Simulation summary

an antiparallel bilayer of boron phosphide on WS2 sliding from AbA Ba to AbA Cb stacking, sites lettered from the bottom, anions in capitals, strained to a common lattice by optB86b-vdW (remark: not checked against measurements; this method probably binds layers somewhat too strongly) → interlayer binding energy (in AbA Cb stacking) 24.94 meV/Å², sliding barrier (out of AbA Cb stacking) 27.91 meV per unit cell, sliding barrier per area (out of AbA Cb stacking) 3.166 meV/Å², sliding barrier (out of AbA Ba stacking) 0.29 meV per unit cell
rock-salt MgO, Ga at the Mg position (Ga_Mg), charge 0, spin 1/2, about Oh symmetry, nucleus: Ga with 6 O at 2.16 to 2.19 Å, part of the defect and with the most spin by PBEsol on HSE06 geometries (remark: this charge is never the stable one; the isotropic part lacks core polarization) → Fermi contact term for ⁶⁹Ga 6500 MHz, ⁶⁹Ga anisotropic hyperfine parameter b (A∥ = a + 2b) 0.00 MHz
an As vacancy near the interface of Al2O3 on cation-terminated In0.5Ga0.5As(001), 2.0 Å into the In0.5Ga0.5As from interface 1, the upper cation-terminated (001) face of In0.5Ga0.5As against Al2O3, at a site bonded to 2 Ga + 2 In by r²SCAN (remark: one site in one model; includes a wider rearrangement of the stack; not converged with the cell's size; the same calculation in HSE06 missed its lab check) → U_eff = E(q+1) + E(q−1) − 2E(q) at q = -2 -0.57 eV
clean Mo(110), band of the C-C stretch of CH3 bonded to C (mixed with the rock of CH3 bonded to C; O-C stretch of CH bonded to two C and O; the lower in wavenumber of 2 such; one mode per cell) at the reacting site after the step AlMe2(OiPr) → AlMe(OiPr)* + Me*, cell area 1.1 nm² by rev-vdW-DF2 (remark: such values missed their lab check in r2SCAN+rVV10; the product may have lower forms) → ν̃_harm 891 cm-1
SiO₂(101) surface in the α-cristobalite phase with a silanol number of 4.9 OH/nm² (single silanols), etch step (*CH2)SiF(CH3)2 + HF(g) + NH3(g) → *CH3 + NH3(g) + SiF2(CH3)2(g) (HF breaking the last Si-C back bond, with NH3 as the proton's relay), 1.63 nm² surface cell by transition-state theory on HSE06-D3(BJ)//r2SCAN+rVV10 (remark: r2SCAN+rVV10 missed its lab check on barriers; a higher saddle may lie on the way) → common logarithm of the rate coefficient in s⁻¹ for crossing the barrier from the adsorbed state at 25 °C -16.4, common logarithm of the rate coefficient in s⁻¹ for crossing the barrier from the adsorbed state at 250 °C -4.0, common logarithm of the rate coefficient in s⁻¹ for crossing the barrier from the adsorbed state at 600 °C 2.5
MeOH adsorbed on GaAs(100)-(2×2), ending in As dimers with one H each, adsorbed without dissociation, 0.78/nm² by rev-vdW-DF2//r2SCAN+rVV10 (remark: not checked against measurements) → binding energy to the surface (negative if bound) -0.35 eV
gas-phase protolysis YCp3 + HCOOH → Y(HCOO)Cp2 + CpH by ωB97M-V//ωB97X-D3(BJ) (remark: this method missed its lab check on transition metals' reaction enthalpies) → Δ_rH(298 K) -76.9 kJ/mol, reaction Gibbs free energy (T = 100 °C, p = 1 bar) -88.3 kJ/mol, reaction Gibbs free energy (T = 200 °C, p = 1 bar) -91.0 kJ/mol, reaction Gibbs free energy (T = 300 °C, p = 1 bar) -93.5 kJ/mol, reaction Gibbs free energy (T = 400 °C, p = 1 bar) -96.0 kJ/mol
amorphous 1:4:1 indium-gallium-zinc oxide, H atom (of a hydroxyl; nearest O at 0.966 and 2.41 Å; its O has Ga at 1.98 Å (which has 5 O), In at 2.29 Å (6 O)) at interstitial H (charge -1; as a hydroxyl; nearest metals Ga at 2.4 Å, Ga at 2.4 Å, Ga at 2.5 Å, In at 2.6 Å and Ga at 2.8 Å) by LAK on r2SCAN geometries (remark: such values missed their lab check, which had only other elements; a learned potential made the glass; metals trap two of the electrons, and in HSE06 such forms are almost never as stable as charge +1; includes a lasting rearrangement of the glass) → electric quadrupole coupling constant C_Q of the ²H nucleus 0.303 MHz, η (EFG) 0.06
pristine (110) facet of rutile-phase SnO₂, etch step CF4(g) → CF3 (on 1 O) + F (on 1 Sn) (CF4 breaking its C-F bond), 1.29 nm² surface cell by r2SCAN+rVV10 (remark: not checked against measurements; sensitive to the slab's thickness) → binding energy of the reactant to the surface (negative if bound) -0.48 eV, E_rxn (product minus isolated reactants) -2.05 eV
reaction Sc(MeCp)3* → Sc(MeCp)2* + (MeCp)* on Al/Sc-terminated Al3Sc(111) precovered with 15.3 Al per nm², surface cell area 2.03 nm² by rev-vdW-DF2 (remark: this method missed its lab check on clean surfaces' barriers; the barrier may be too high, as the path starts above the reactants' lowest state; only an estimate, as no saddle converged) → E_a,app (from the gas-phase reactant) -0.30 eV
luzonite-type Ga₀.₇₅Al₀.₂₅As, Sb at the Al position (Sb_Al), alloy with ordered site occupancies, growth conditions best suited to forming the defect, μ_Sb − μ_Sb(elemental) = 0 eV, μ_Al − μ_Al(elemental) = -1.25 eV by r2SCAN with HSE06 band edges (remark: not checked against measurements) → formation energy at the VBM for charge state +2 0.01 eV, formation energy at the VBM for charge state +1 0.81 eV, formation energy at the VBM for charge state 0 2.07 eV, formation energy at the VBM for charge state -1 3.92 eV, formation energy at the VBM for charge state -2 5.78 eV, formation energy (E_F = E_g/2) 1.65 eV
corundum (Al₂O₃), Cl-Zr pair (Cl_O–Zr_Al), charge +1, spin 1/2, about C1 symmetry, nucleus: Zr with 5 O at 2.01 to 2.27 Å and 1 Cl at 2.39 Å, part of the defect and with the most spin by PBEsol on HSE06 geometries (remark: hardly checked against measurements for such a metal; the orbital term is left out, and may be large; the isotropic part lacks core polarization) → anisotropic component (A∥ − A_iso)/2 of the ⁹¹Zr hyperfine tensor 24.3 MHz
V_O with added S near the a-SiO₂/a-InGaZnO₄ interface, 1.3 Å from interface 1 on the amorphous InGaZnO₄ side by HSE06 (remark: one site in one model; one charge is only metastable; the glass itself may hold the carrier; the passivant doesn't stay bonded at the defect; includes a wider rearrangement of the stack; an unsure charge correction; its depth differs with its charge; this method missed its lab check) → +6/+5 trap level above the valence band edge of amorphous InGaZnO₄ 3.12 eV
wurtzite AlN in P63mc, C on N's site next to Ca on Al's site, charge -1, spin 1/2, about C3v symmetry, nucleus: Al with 4 N at 1.90 to 1.93 Å, 2.67 Å from the atom with the most spin by PBEsol on HSE06 geometries (remark: the isotropic part lacks core polarization) → a_iso(²⁷Al) -3.94 MHz, ²⁷Al dipolar hyperfine coupling b (A_∥ = a_iso + 2b) 1.11 MHz
amorphous 5:1:6 indium-gallium-zinc oxide, In atom (bonded to 4 O; 3.92 Å from the defect) at an O vacancy with one H 2.7 Å away (charge -1; as H on metal; the missing O was bonded to 1 In, 1 Ga and 1 Zn; the metals nearest to the vacant site are Ga at 1.6 Å, Zn at 1.7 Å, In at 2.3 Å, Zn at 3.2 Å and Zn at 3.7 Å) by LAK on r2SCAN geometries (remark: such values missed their lab check, which had only other elements; a learned potential made the glass; it may ionize in a larger cell; metals trap two of the electrons, and in HSE06 such forms are almost never as stable as charge +1; the sign means little, as η is near 1) → quadrupole coupling constant C_Q of ¹¹⁵In 257 MHz
amorphous indium zinc oxide with an atomic In:Zn ratio of 1:2, Zn atom (bonded to 4 O; 2.85 Å from the defect) at an O vacancy (charge +2; the missing O was bonded to 3 Zn; nearest metals Zn at 2.1 Å, Zn at 2.2 Å, Zn at 2.8 Å, Zn at 2.8 Å and Zn at 3.2 Å) by r²SCAN (remark: such values missed their lab check; a learned potential made the glass; the sign means little, as η is near 1) → electric quadrupole interaction constant C_Q(⁶⁷Zn) -20.3 MHz, η (EFG) 0.98